Au3In3Sn2 [Pmm2], (110) slab, d_slab = 7.1 Å | PBEsol | work function: 4.35 eV
ordered Zn0.5Cd1.5GaNO2 [P1] | HSE06 | formation energy: -0.97 eV per atom
Zr3B4 [Immm], (010) slab, d_slab = 8.8 Å | PBEsol | work function: 4.14 eV
BaCo2Ga5 [Immm], (100) slab, d_slab = 6.1 Å | PBEsol | calculated band gap: 0.00 eV
Zr8Al4CN3 [P-3m1] | HSE06 | density of states within about 0.4 eV of the Fermi level: 0.300 states/eV per atom
Cu2HgGeSSe3 [Cm], (010) slab, d_slab = 4.0 Å | HSE12s | calculated band gap: 1.96 eV
CdZn5SeTe5 [P3m1] | r2SCAN | lattice constant a: 4.316 Å | lattice constant c: 21.30 Å
Pd5Al6 [C2/m], (010) slab, d_slab = 12.6 Å | PBEsol | surface energy: 1.43 J/m²
Sc3Pd2Cu [P4/mmm] | PBEsol | volume: 17.2 Å³ per atom
TiCoAs [Pnma] | PBEsol | formation energy: -0.88 eV per atom
pyrite-type PbO2 [Pa-3], Se substituting for O, 1 in 16 | PBEsol | substitution energy: 2.75 eV
RhNiCu4 [P4/mmm] | r2SCAN | density of states within about 0.4 eV of the Fermi level: 0.840 states/eV per atom
RuRh2 [P-3m1] | MS2 | density of states within about 0.4 eV of the Fermi level: 1.070 states/eV per atom
ordered PbS0.2Se0.4Te0.4 [Imm2] | PBEsol | volume: 29.9 Å³ per atom
pyrite-type GeN2, C_Ge, substituted fraction x = 1/16 | PBEsol | substitution energy: 5.32 eV
ordered BeHg0.5Zn0.5Te2 [P3m1], (11-20) slab, d_slab = 4.2 Å | HSE06 | electron affinity: 2.90 eV